Task: estimate the r2SCAN result for UZr₄N₅ [I4/m].
Answer: V_zz at the Zr nucleus 1.14 ×10²¹ V/m², Zr quadrupolar asymmetry parameter η_Q 0.91, magnitude of C_Q(Zr) 4.86 MHz and highest pure quadrupole resonance frequency of zirconium 1.30 MHz

Task: estimate the r2SCAN result for YbCu₄Cd [F4̄3m].
Answer: bare conduction-electron plasma energy E_p 4.14 eV, lowest plasmon frequency 9.00 eV, localized surface plasmon resonance quality factor −ε_1/ε_2 at 633 nm 0.23, solar absorptance α_s (opaque) 35 %, visible transmittance T_vis at a film thickness of 10 nm 26 % and interband ε_2 averaged over 800–2500 nm 40

Q: What does r2SCAN give for Ca₂Ni₂Zn₃ [C2/m]?
A: The V_zz at the Ca nucleus is -3.15 ×10²¹ V/m², the Ca quadrupolar asymmetry parameter η_Q is 0.49, the magnitude of C_Q(Ca) is 3.11 MHz, the highest pure quadrupole resonance frequency of calcium is 0.650 MHz, the V_zz at the Ni nucleus is 4.09 ×10²¹ V/m² and the Ni quadrupolar asymmetry parameter η_Q is 0.67.

Task: estimate the r²SCAN+U result for CoMn(PO₄)₂ [P1].
Answer: n(O 2p) per atom summed over filled states 5.1 and occupied O 2p band center relative to the valence band maximum -3.92 eV

Task: estimate the r²SCAN+rVV10 result for InTi₃Se₆ [P3̄m1].
Answer: absorption cross section per unit volume of a small sphere in water from 400 to 700 nm 15 μm²/μm³ and absorption cross section per unit volume of a small sphere in water from 700 to 1350 nm 6.2 μm²/μm³

Q: What does r²SCAN shifted to the HSE06 gap + spin-orbit coupling give for AgInHfTe₃ [Cmcm]?
A: The n_a(589 nm) is 4.04, the refractive index along the b axis at 589 nm is 4.44 and the RI at 589 nm (along c) is 4.48.

Q: What does r2SCAN give for the 119Sn Mössbauer spectrum of Sr2Pd4CuSn3 [P-4m2]?
A: The mean isomer shift δ with respect to CaSnO₃ or SnO₂ is 1.83 mm/s.

Q: What does r2SCAN give for C₈H₉NO₅S [P1̄]?
A: The r2SCAN gap without SOC is 2.79 eV.

Task: estimate the r2SCAN result for Nb₁₄MoRh [P4/mmm].
Answer: worst-axis ρ_0λ 6.85 ×10⁻¹⁶ Ω m²

Task: estimate the r²SCAN shifted to the HSE06 gap result for InBO₂ [P4₁].
Answer: ordinary index n_o at 589 nm (E ⊥ c) 2.42 and RI at 589 nm (along c) 3.03

Q: What does r²SCAN+rVV10 give for C₁₆H₂₀Cl₂FeMnN₆O₂ [P1̄]?
A: The C44 is 9.1 GPa, the C55 is 7.7 GPa, the C66 is 8.7 GPa, the C14 is 1.5 GPa, the C15 is -0.4 GPa and the C16 is 0.8 GPa.

Q: What does r²SCAN+rVV10 give for Y₆Sn₂SbTe₃ [C2/m]?
A: The 5p-projected local density of states at the Fermi level per eV per tellurium atom is 0.046.

Q: What does r²SCAN shifted to the HSE06 gap give for Rb3CaV2O8 [C2/m]?
A: The long-wavelength index of refraction is 1.93, the ε_inf is 3.74, the refractive index at 589 nm is 2.26, the long-wavelength Δn is 0.328, the birefringence at 589 nm is 0.988 and the photon energy at which the direct absorption coefficient reaches 1 μm⁻¹ is 2.33 eV.

Q: What does r²SCAN + spin-orbit coupling give for Tl₃Sr₂PaO₆ [C2/m]?
A: The valence-band spin splitting is 0.00 meV, the valence-band spin-splitting coefficient α is 0.00 eV Å, the spin-orbit-induced spin splitting in the conduction band is 0.00 meV and the spin-splitting coefficient α_CB is 0.00 eV Å.

Q: What does r2SCAN give for BaIn₄F₁₂ [Im3̄m]?
A: The D_calc is 4.25 g cm⁻³.

Task: estimate the r2SCAN result for PdZrF₆ [P3̄1c].
Answer: ab-plane hole mass 26 m_e and hole eff. mass (c direction) 10 m_e

Q: What does r2SCAN give for ZrMo₃B₂C₂ [Amm2]?
A: The shear modulus G is 185 GPa, the Young modulus is 458 GPa, the Poisson's ratio ν is 0.24, the D_calc is 8.02 g cm⁻³, the incompressibility K is 290 GPa and the A_U is 0.16.

Task: estimate the r²SCAN+rVV10 result for Cs3Sn4Cl12 [Im-3m].
Answer: ε″ (interband, 0.5 eV) 0.15, ε″ (interband, 0.75 eV) 0.08, ε″ (interband, 1 eV) 0.05, ε″ (interband, 1.25 eV) 0.03, ε″ (interband, 1.5 eV) 0.02 and ε″ (interband, 2 eV) 0.01

Q: What does r²SCAN+U+rVV10 give for MnF5 [Pnma]?
A: The calculated minimum direct band gap is 0.44 eV.

Task: estimate the r²SCAN + spin-orbit coupling result for Sc₂CoNi₂ [Immm].
Answer: magneto-crystalline anisotropy energy density K_MCA 0.0085 MJ/m³ and E_MAE 0.0040 meV per magnetic atom

Task: estimate the r2SCAN result for Ho₂Co₁₂P₇ [P6̄].
Answer: V/N 11.7 Å^3/atom

Task: estimate the r2SCAN result for Am2O2S [P-3m1].
Answer: Am spin moment magnitude (with SOC) 5.24 Bohr magnetons and total spin mag. moment incl. SO coupling 11.67 μB per formula unit

Task: estimate the r2SCAN result for RuRhPd [P4/nmm].
Answer: width of the energy range where the principal components of Re ε differ in sign 0.00 eV and interband ε_2 averaged over 800–2500 nm 107

Task: estimate the r²SCAN+U result for Sr(VO)₂(PO₄)₂·4H₂O [Cc].
Answer: C46 1.4 GPa